amorphous-phase InGaZnO4, metal with a share of the trapped electrons at an O vacancy holding one H (charge -1; with two electrons trapped on metals)
functional: HSE06 ΔSCF on r²SCAN geometries
remark: not checked against measurements; a learned potential made the glass; without the cell's charged background, about 0.2 eV higher per unit of positive charge; some sites may ionize in a larger cell; some sites include a lasting rearrangement of the glass; most sites are probably less stable than at charge +1
core-level Zn 2p binding-energy shift (relative to its element's mean in the defect-free film, mean over 19 sites where that is Zn): -0.10 eV
core-level Zn 2p binding-energy shift (relative to its element's mean in the defect-free film, lowest of 19 sites where that is Zn): -0.58 eV
core-level Zn 2p binding-energy shift (relative to its element's mean in the defect-free film, highest of 19 sites where that is Zn): 0.47 eV
core-level Zn 2p binding-energy shift (relative to its element's mean in the defect-free film, mean over the 3 sites where it's bonded to 2 O and 1 H): 0.33 eV
core-level Zn 2p binding-energy shift (relative to its element's mean in the defect-free film, mean over the 12 sites where it's bonded to 3 O): -0.19 eV
core-level Zn 2p binding-energy shift (relative to its element's mean in the defect-free film, mean over the 3 sites where it's bonded to 4 O): -0.30 eV